Computed values

Task: estimate the PBE0-D3(BJ)//ωB97X-D3(BJ) result for gaseous WI5 (name: tungsten pentaiodide) (remark: not checked against measurements; a ground state's spin is unsure; the ion may have a lower form).
Answer: AIE 7.81 eV

Q: What does r²SCAN-D4//ωB97X-D3(BJ) give for gaseous ZnF2 (name: zinc difluoride) (remark: not checked against measurements)?
A: The AIE is 12.80 eV, the electron affinity at the fixed neutral geometry is 0.44 eV, the AEA is 0.99 eV and the E(neutral) − E(anion) at the anion's equilibrium geometry is 2.27 eV.

Task: estimate the B2GP-PLYP-D3(BJ)//ωB97X-D3(BJ) result for gaseous GeCl2(OiPr) (name: dichloro(isopropoxo)germanium) (remark: not checked against measurements; the ion is at best metastable).
Answer: AIE 7.77 eV

Task: estimate the B2GP-PLYP-D3(BJ)//ωB97X-D3(BJ) result for gaseous GeHF3 (name: trifluorogermane) (remark: not checked against measurements).
Answer: AIE 13.17 eV, AEA 0.55 eV and E(neutral) − E(anion) at the anion's equilibrium geometry 2.91 eV